Formula & Symmetry & Method & Calculated widest gap near the Fermi level [eV] & Calculated gap between filled and empty levels [eV] \\
\hline
Hf3TiS4Se4 & P3m1 & r2SCAN meta-GGA & 0.365 & 0.365 \\